Q: What does GGA-PBEsol give for monoclinic Al<sub>2</sub>As<sub>2</sub>Ga<sub>3</sub>N<sub>3</sub> [Cm] (at the lattice parameters of Ga<sub>3</sub>Al<sub>2</sub>N<sub>3</sub>P<sub>2</sub>)?
A: The calculated electronic band gap is 0.00 eV.

Q: What does HSE give for a sheet of SnGeS4?
A: The calculated electronic band gap is 1.85 eV.